Calculated properties

layered LiCoO2 in R-3m (-1.5% biaxial strain in the (11-20) plane, other dimensions held) was studied in DFT-PBEsol, where its calculated min. direct gap equals 1.046 eV.

TiSiO$_4$ in Pmc2$_1$ was studied in WC (remark: doubtful), where its directional harmonic mean hole mass ⟨1/m$_h$*⟩⁻¹ equals 1.655 m₀.

SnTiS$_4$ in Pc ((001) biaxial strain, ε = +2.4%) was studied in DFT (LDA), where its energy difference ΔE with respect to the unstrained lattice equals 6.290 meV/atom and its ⟨σ$_∥$⟩ (tension positive) equals 2.095 GPa.

Within r²SCAN+D3(BJ), β-Sn$_3$N$_4$ (remark: doubtful: it includes the strain energy of another functional's geometry) is found to have an energy relative to the P31c phase of -6.37 meV/atom.

PbSiCSn in P3m1 was studied in rev-vdW-DF2, where its a-axis length equals 3.353 Å, its cell length c equals 26.49 Å, its ρ$_{calc}$ equals 7.069 g/cm3, its average nearest-neighbour interatomic distance equals 2.339 Å, its shortest bond length from Sn to its first coordination sphere equals 2.138 Å and its longest Sn bond length in the first coordination shell equals 3.640 Å.

Within DFT (LDA), MoZrS$_4$ in P$\bar{6}$m2 (under uniaxial strain of +1.5% in the [11$\bar{2}$0] direction) (remark: doubtful) is found to have a near-Fermi-level density of states (DOS, window half-width ≈ 0.2 eV) of 0.187 states/eV per atom.

AlGaInP$_3$ in P3m1 was studied in DFT-r2SCAN, where its directional harmonic mean hole mass ⟨1/m$_h$*⟩⁻¹ equals 0.285 m₀.

Within rev-vdW-DF2, Mo$_3$WSe$_2$Te$_6$ in Cm (remark: doubtful) is found to have an electron effective mass m* of 0.53 m₀.

Within PBE+D3(BJ), AlBNP in P-6m2 (-1.6% biaxial strain in the (0001) plane) (remark: without LO-TO splitting) is found to have a maximum zone-center phonon frequency (no LO-TO splitting) of 1083 cm-1.

In experiments on Nb4N3 (γ, I4/mmm) at ambient pressure, a = 4.386, c = 8.683 Å. In experiments on NbN0.75 (alloy, tetragonal, I4/mmm) at ambient pressure, the density is 8.32 g/cm³ (300 K, 42.9 at.% N). gamma-Nb$_4$N$_3$ (under 4 GPa) was studied in DFT-r2SCAN, where its a-axis length equals 4.376 Å, its cell length c equals 8.579 Å, its ρ$_{calc}$ equals 8.364 g/cm3, its average nearest-neighbour interatomic distance equals 2.164 Å and its mean radius of the first coordination shell around the niobium site equals 2.184 Å.

Within DFT-PBE, CoPt$_2$ZrSi$_4$ in Pm is found to have a near-Fermi-level density of states (DOS, window half-width ≈ 0.2 eV) of 0.355 states/eV per atom.

Experimentally, SiC (4H, P63mc) has a band gap of 3.26 eV (below 5 K). Within BLYP, 51R-SiC is found to have a calculated E$_{gap}$ of 2.29 eV.